Calculated properties

Formula	Space group	Case	Theory	Remark	Result
gas-phase dissociation HfCp2Br → HfCpBr + Cp	-	-	B2GP-PLYP-D3(BJ)//ωB97X-D3(BJ)	not checked against measurements; a ground state's spin is unsure	bond dissociation energy at 0 K 4.80 eV
Sc-doped wurtzite AlN with Sc on 25% of cation sites	-	(0001) film under +3% biaxial strain, one quasirandom Al36Sc12N48 supercell, lowest of the unconstrained polarization-reversal paths found, 48 f.u. reversed	r2SCAN	not checked against measurements	switching barrier 55.5 meV per formula unit
bare RuAl(110)	-	Cl atom (bonded to B, and to Ru of the surface; one of 2 alike) of intact adsorbed BCl3, coverage 1.00 per nm²	PBEsol ΔSCF on r2SCAN+rVV10 geometries	not checked against measurements; at best metastable, as a reacted form is lower	core-level Cl 2p3/2 binding-energy shift (relative to Cl bonded to B in gaseous BCl3, after adding the adsorbate-free surface's work function) -1.41 eV
initially bare Ir(111), after adsorbing 1.3 H per nm²	-	0.76 nm² cell	r2SCAN+rVV10	from a provisional projection	mean ICOHP of the intact back bonds to Ir before the modification (surface Ir bonded to 1 H of the added atoms) -1.53 eV; mean ICOHP of the intact back bonds to Ir after the modification (surface Ir bonded to 1 H of the added atoms) -1.41 eV
AlOF in amorphous form	-	reaction Al* + 3 F* + 3 H2(g) → Al vacancy + AlH3(g) + 3 HF(g) at a top Al atom (originally bonded to 4 F and 2 O), 1.39 nm² supercell with the surface rebuilt	HSE06-D3(BJ)//r2SCAN+rVV10	r2SCAN+rVV10 missed its lab check on which materials etch; one site of one small amorphous model	overall reaction energy per atom removed 10.09 eV
gaseous BMeCl2	-	name: dichloro(methyl)borane	binary-encounter-Bethe (BEB) theory on Hartree-Fock orbitals with an ωB97M-V threshold	not checked against measurements	total electron-impact ionization cross section at 12 eV 0.0519 Å²; total electron-impact ionization cross section at 15 eV 0.909 Å²; total electron-impact ionization cross section at 20 eV 3.38 Å²; total electron-impact ionization cross section at 30 eV 6.95 Å²; total electron-impact ionization cross section at 50 eV 9.91 Å²; total electron-impact ionization cross section at 70 eV 10.5 Å²
(0001) face of ruthenium with atomic oxygen adsorbed in one of every four hcp hollows (2×2 periodicity)	-	reaction Ru(dmbd)(CO)3 → Ru(dmbd)(CO)2* + CO* (Ru(dmbd)(CO)3 = tricarbonyl(2,3-dimethylbutadiene)ruthenium), A = 1.01 nm², P = 10 Pa	transition-state theory on optB88-vdW//r2SCAN+rVV10	r2SCAN+rVV10 missed its lab check on sticking probabilities	Arrhenius activation energy of the reaction from the adsorbed state (250 °C) 0.28 eV; log10 of the rate constant of the reaction from the adsorbed state in s⁻¹ (250 °C) 10.4; log10 of the reverse rate constant in s⁻¹ (250 °C) 7.4; log10 of the forward rate per site in s⁻¹, ignoring the reverse reaction (250 °C) 4.1
amorphous In-Ga-Zn oxide (In:Ga:Zn = 2:1:2)	-	O atom (bonded to 1 In and 3 Zn; 3.77 Å from the defect) at interstitial H (charge +1; as a hydroxyl; nearest metals Zn at 2.4 Å, Zn at 2.5 Å, In at 2.8 Å, Ga at 3.0 Å and In at 3.1 Å)	HSE06 on r2SCAN geometries	such values missed their lab check; a learned potential made the glass	quadrupole coupling C_Q of ¹⁷O 2.22 MHz
bare W(110)	-	Cl atom (bonded to 3 W of the surface; one of 2 alike) of reacted MoOCl4 (split into Cl2Mo (on W), O (on W) and 2 × Cl (on W)), coverage 0.88 per nm²	r2SCAN on r2SCAN+rVV10 geometries	other products may be lower	Bader charge of Cl (ground state) -0.62 e; Bader charge of Cl (with the core hole, counting its charge) -0.10 e; adsorbate's gain of Bader electrons with the core hole (which overstates the charge transfer) 0.57
transition state of the gas-phase reaction Si(CH3)3(N(CH3)2) + B(OH)(OSiH3)2 → Si(CH3)3(OB(OSiH3)2) + HN(CH3)2	-	singlet path; second reactant: a molecular model of boron's hydroxyl; surface modeled: silica	ωB97X-D3(BJ)	-	Si-N distance (breaking bond) 1.89 Å; Si-N Mayer bond order (breaking bond) 0.77; H-O distance (breaking bond) 1.55 Å; H-O Mayer bond order (breaking bond) 0.13; Si-O distance (forming bond) 2.46 Å; Si-O Mayer bond order (forming bond) 0.20
an O vacancy near the interface of Hf0.5Zr0.5O2/SiO2 on Si(001)	-	3.7 Å into the amorphous Hf0.5Zr0.5O2 from interface 3, the second interface of SiO2 with Hf0.5Zr0.5O2, at a site bonded to 2 Hf + 1 Zr	HSE06	one site in one model; not converged with the cell's size; a lower structure may be missing; this method missed its lab check	effective correlation energy U (charge +1) -0.17 eV
amorphous Ta2O5 network	-	one H2O molecule, at rest in the lowest-energy site of one cell, centered 2.45 Å from the nearest atom of the pristine glass, shortest contact H–O 1.88 Å	r2SCAN+rVV10	a learned potential made the glass; for the intact gas, which may also react with the glass	harmonic wavenumber of the guest with the glass held still (highest mode) 3730 cm-1; harmonic wavenumber of the guest with the glass held still (2nd highest mode) 3530 cm-1; harmonic wavenumber of the guest with the glass held still (3rd highest mode) 1580 cm-1; harmonic wavenumber of the guest with the glass held still (4th highest mode) 560 cm-1; harmonic wavenumber of the guest with the glass held still (5th highest mode) 520 cm-1; harmonic wavenumber of the guest with the glass held still (6th highest mode) 390 cm-1
gaseous MoCp2(OH)	-	name: bis(cyclopentadienyl)(hydroxo)molybdenum	ωB97M-V//ωB97X-D3(BJ)	not checked against measurements	vertical ionization energy 5.74 eV; adiabatic ionization energy 5.62 eV; adiabatic electron affinity 0.67 eV; anion vertical detachment energy 0.97 eV
c-elemental silicon	-	gallium-gallium pair (Ga_Si–Ga_Si), most stable geometry for each charge state	HSE06	-	lowest principal value of the elastic dipole (positive if it expands the crystal) (charge -1, Fermi level at the valence band top) 0.0 eV; middle principal value of the elastic dipole (positive if it expands the crystal) (charge -1, Fermi level at the valence band top) 6.9 eV; highest principal value of the elastic dipole (positive if it expands the crystal) (charge -1, Fermi level at the valence band top) 6.9 eV
reaction C2* → 2 C* on Mo/N-terminated β-Mo2N(001)	-	-	r2SCAN+rVV10//rev-vdW-DF2	not checked against measurements	reaction energy (each species adsorbed separately) -1.43 eV
SiO2 on Si0.75Ge0.25(001) strained to Si	-	Si dangling bond (backed by two Si and one Ge, a centre of the Pb family) near the interface, 0.9 Å into the Si0.75Ge0.25 from interface 1, total charge 0, reaction: Si-H → bare Si + H in a nearby bond	HISS	one path at one site in one model; the products have a lower arrangement; the same calculation in HSE06 missed its lab check	reaction energy (final less initial state) 2.18 eV
interstitial H in non-crystalline In-Zn oxide of metal ratio In:Zn = 2:1	-	site average	r2SCAN	a learned potential made the glass; not checked against measurements; leaves out levels buried in the valence band, so may be too shallow; some of its traps are shallow in r2SCAN, and may ionise in a larger cell	filled Kohn-Sham defect level relative to the conduction band minimum (charge -1, as a hydroxyl beside two trapped electrons) -0.02 eV
gas-phase ion-pair formation e⁻ + InH3(PMe3) → InH3⁻ + PMe3⁺ + e⁻	-	-	CCSD(T)//ωB97X-D3(BJ)	not checked against measurements	thermochemical threshold energy at 0 K 8.16 eV
freestanding (001)-oriented antipolar Pbca HfO2 thin film with a thickness of 6 cation layers	-	Miller indices referred to a 10.0 × 5.2 × 5.0 Å cell, 2 H2O adsorbed per 52 Å² surface cell on each side	PBEsol on r2SCAN+rVV10 geometries	not checked against measurements; sensitive to the arrangement of H	magnitude of the difference between its faces' vacuum levels 0.38 eV
InGaZnO4 (amorphous, 6.9 surface OH per nm²)	-	surface O atom (bonded to Ga and In; accepting an H bond from N; 1.2 Å below the adsorbate-free surface's top heavy atom) beside reacted ZrCp(NMe2)3 (turned into C11H24N3Zr (with H from the slab, on Ga and O)), 0.86 nm⁻² coverage	r2SCAN+rVV10	one small patch, and a learned potential made the glass; the surface is metastable, as it has a lower form; other products may be lower	bond length O-Ga 1.80 Å; bond length O-In 2.07 Å; hydrogen-bond length from H to its acceptor (accepted from N) 1.59 Å
Hf(NEtMe)4 adsorbed on β-Si3N4(0001) with 6.0 NH2 and 6.0 NH per nm²	-	non-dissociative adsorption, θ = 0.67 nm⁻²	r2SCAN+rVV10	-	net Bader charge on the adsorbate 0.01 e; vacuum level shift on adsorption -0.10 eV
gaseous In(tBu)3⁺	-	doublet, cation of: tris(tert-butyl)indium	ωB97X-D3(BJ)	-	zero-point energy 9.890 eV
rutile germanium(IV) oxide	P4_2/mnm	vacancy-fluorine pair (V_Ge–F_O), charge -2, spin 1/2, about Cs symmetry, nucleus: Ge with 6 O at 1.77 to 1.95 Å, 3.36 Å from the atom with the most spin, mean of 2 alike	PBEsol on HSE06 geometries	-	quadrupole coupling eQVzz/h of ⁷³Ge 41.9 MHz; net spin on the atom (in its Voronoi cell) -0.001 electrons
a-Al2O3 with an OH site density of 7.2 sites/nm²	-	reaction O-H* + Mo(PhEt)2 → O-Mo(PhEt)(PhEt·H)* (Mo(PhEt)2 = bis(ethylbenzene)molybdenum) at a full inhibitor layer of acetylacetone (enol) (bound by Hacac + OH* → C5H7O2* + H2O; 3.6 per nm²), less one molecule per cell,, 1.11 nm² supercell	r2SCAN+rVV10	not checked against measurements; a lower path may exist; an unconfirmed saddle; one patch of a glass that a learned potential made; the slab has a lower form	transition-state energy (relative to the separated reactants) 2.41 eV; shift of the transition-state energy by the inhibitor (inhibited less uninhibited surface, each at its best site) 2.14 eV